N replacing O, plus added H, near the interface of an amorphous Al2O3 layer on amorphous In3GaZn2O8, z = 6.9 Å into amorphous In3GaZn2O8, with z = 0 at interface 1; r²SCAN (remark: one site in one model; a metastable level in HSE06; the glass itself may hold the carrier; its depth differs with its charge; the same calculation in HSE06 missed its lab check); Fermi level above the amorphous In3GaZn2O8 VBM at which charge states +2 and +1 have equal formation energy 0.42 eV